Ca₄Cu₃AuGa₂ (Cm) was studied in PBEsol, where its lowest ω_opt(Γ) (< 0 if imaginary) equals 62.13 1/cm.

Within r2SCAN, CsKRbIrH₆ (F-43m) is found to have a me* of 0.64 m_0.

Within PET-OMAD-S (machine-learned potential), CrB₄ (Immm) (+1.6% biaxial strain in the (001) plane, other dimensions held) is found to have a lowest ω_opt(Γ) (< 0 if imaginary) of 407.6 1/cm.

Within DD-RSH-CAM, SrMg2O3 (Immm) is found to have a calculated energy gap of 6.81 eV.

Within LAK, Y₂NS (P6₃/mmc) (remark: doubtful: it includes the strain energy of another functional's geometry) is found to have a ΔEf of -2.02 eV/atom.

AgBO₂ (I-42d) was studied in r2SCAN, where its lowest ω_opt(Γ) (< 0 if imaginary) equals 108.1 1/cm, its directionally averaged lattice thermal conductivity κL at 300 K equals 8.382 W/m-K, its basal-plane (⊥ c) lattice thermal conductivity at T = 300 K equals 8.496 W/m-K, its lattice thermal conductivity κL along c at 300 K equals 8.152 W/m-K and its average κL at 300 K (isotopically pure) equals 8.480 W/m-K.

Within HSE06, NbCuAl (P6₃/mmc) is found to have a N(E) within ~0.2 eV of EF of 0.325 states/eV per atom.

Mg₃BN₃ (P4/mmm) (started as Pmmm) was studied in PET-OMat-S (machine-learned potential), where its ΔEf equals -0.87 eV/atom.